Calculated properties

| Formula | Case | Theory | Remark | Sulfur chemisorption energy (gas reference: H2S minus H2, exothermic negative) [eV] |
|---|---|---|---|---|
| S adatom on Rh(100) | 1.7 S/nm², most stable site | BEEF-vdW on rescaled rev-vdW-DF2 geometries | the same calculation in rev-vdW-DF2 missed its lab check on pure metals | -2.57 |